Calculated properties

Hf2Pt2Se5Te3 (Pm), Sb substituting for Se (site 3 of 5), 1 in 10 by rVV10 => electronic density of states near the Fermi level (within about 0.4 eV) 0.311 states/eV per atom
Sn2AgLa5 (I4/mmm, #139), neutral lanthanum-on-tin antisite defect (La(Sn)), 32-atom supercell, elemental reference states by mBEEF (remark: doubtful: it includes the strain energy of another functional's geometry) => defect formation energy 2.4 eV
AuMg2Ba (Cmcm, #63) by DFT-LDA => electronic density of states near the Fermi level (within about 0.2 eV) 0.589 states/eV per atom
MnZrS3 (P21/m) by MACE-MPA-0 (machine-learned potential) => Voigt–Reuss–Hill shear modulus 34.81 GPa, isotropic Young's modulus in the Voigt–Reuss–Hill (VRH) scheme 91.52 GPa, isotropic Poisson ratio (VRH) 0.315, longitudinal sound velocity v_l (polycrystalline) 5.479 km/s, S-wave velocity of the polycrystalline material 2.849 km/s, Debye characteristic temperature from elastic data 357.2 K